Simulation summary

crystal; space group; system; theory; remark; result
WMoTe4; P-6m2; -0.75% biaxial strain in the (0001) plane; DFT-LDA; -; electron band mass 0.44 m₀
GaAlAsP; Cm; -1.5% uniaxial strain along [100]; DFT-LDA; -; hole effective mass mh* harmonically averaged over directions 0.209 m₀
ordered AlTe₀.₅Se₀.₅; #156; -; HSE06@PBE; -; calculated E_gap 1.64 eV
In8MoSSe6; P3m1; -; SevenNet-0 (machine-learned potential); doubtful: it includes the strain energy of another functional's geometry; enthalpy of formation -0.27 eV atom⁻¹